DFT results

Calculations on an inhibitor layer of octylphosphonic acid (bound by OctPO3H2 + OH* → PC8H18O3* + H2O) on methylated amorphous SiO2 (a model of SiOCH), with 2.8 Si-CH3 and 1.4 OH per nm² (1.45 nm² cell) with rev-vdW-DF2//r2SCAN+rVV10 (remark: r2SCAN+rVV10 missed its lab check on layers' densities and losses; another form might fill its gaps; one patch of a glass that a learned potential made; the slab may have a lower form) yield a reaction energy per molecule for raising the grafting density from 0 to 0.7 nm⁻² of -0.60 eV and a reaction energy per molecule for raising the grafting density from 0.7 to 1.4 nm⁻² of 0.23 eV.

With rev-vdW-DF2, we obtain for an ordered monolayer of the phosphonic acid C11H25O3P (R-PO(OH)2 → RPO3H* + H*, R = undecyl, H* on a surface anion) on bare (0001) surface of α-Al$_{2}$O$_{3}$ (remark: not checked against measurements; a small difference, which magnifies errors; at one density or more, protons moved, so the layer isn't quite the equation's product; at one density or more, includes a rearrangement of the surface) a grafting energy per additional molecule between grafting densities of 2.56 and 3.41 nm⁻² (negative = favourable) of -2.3 eV and a grafting energy per additional molecule between grafting densities of 3.41 and 5.11 nm⁻² (negative = favourable) of -3.9 eV.

With BEEF-vdW on rev-vdW-DF2 geometries, we obtain for an ordered monolayer of the phosphonic acid C2H7O3P (R-PO(OH)2 → RPO3H* + ½ H2, R = ethyl) on pristine Cu(100) (remark: not checked against measurements; a small difference, which magnifies errors) a grafting energy per additional molecule between grafting densities of 3.94 and 4.51 nm⁻² (negative = favourable) of -0.9 eV.

Calculations on an inhibitor layer of methoxytrimethylsilane (bound by SiMe3(OMe) + H* → SiC3H9* + CH4O) on a-HfO$_{2}$ with an OH site density of 6.7 sites/nm² (lateral cell area: 1.19 nm²) with HSE06-D3(BJ)//r2SCAN+rVV10 (remark: r2SCAN+rVV10 missed its lab check on layers' densities and losses; one patch of a glass that a learned potential made) yield a reaction energy per molecule for raising the grafting density from 0 to 0.8 nm⁻² of -0.57 eV, a reaction energy per molecule for raising the grafting density from 0.8 to 1.7 nm⁻² of -0.70 eV, a reaction energy per molecule for raising the grafting density from 1.7 to 2.5 nm⁻² of -0.36 eV and a reaction energy per molecule for raising the grafting density from 2.5 to 3.3 nm⁻² of -0.07 eV.